Simulation summary

r2SCAN+SOC run on C₂₈H₂₈CdCl₂N₈ (space group #2) finished: band gap Eg including spin-orbit coupling (r2SCAN) = 4.06 eV
r2SCAN+SOC run on (NO₂)TaF₆ (space group #65) finished: SOC-induced valence-band spin splitting = 0.00 meV, spin-splitting parameter α of the valence band = 0.00 eV Å, CB spin splitting = 0.00 meV, conduction-band spin-splitting constant α = 0.00 eV Å
DFT (r2SCAN) run on ErNi₄P₂ (space group #136) finished: compression modulus = 187 GPa
r2SCAN+rVV10 run on C₃H₁₂N₁₂O₂ (space group #2) finished: effective electron mass at 12° to the c direction = 3.3 m_e, conduction-band effective mass 20° off the bc-plane normal = 11 m_e, conduction-band effective mass 3° off the ac-plane normal = 32 m_e
DFT (r2SCAN) run on Ni₄Pd₅Pt₂ (space group #12) finished: magnetic moment = 0.55 μ_B/atom
r2SCAN+rVV10 run on Cs₂CaPuCl₆ (space group #225) finished: Nv at 300 K = 2.6e+21 per cm³, valence-band separation Ev1 − Ev2 within the VBM spin channel = 0.00 eV
hybrid DFT (HSE06) run on TlFeF₄ (space group #15) finished: largest magnitude of the magnetisation integrated over one Fe-centred atomic sphere = 4.07 μ_B, largest magnitude of the magnetisation integrated over one F-centred atomic sphere = 0.11 μ_B
DFT (r2SCAN) run on HfPd₁₂Al₃ (space group #123) finished: unscreened Drude plasma frequency ħω_p = 3.79 eV, minimum unscreened ħω_p over polarizations = 2.81 eV, fraction of incident sunlight absorbed by an opaque specimen = 41 %, luminous transmittance of a 10 nm thick film = 13 %, width of the hyperbolic region = 0.00 eV, mean imaginary part of the interband dielectric function from 800 to 2500 nm = 30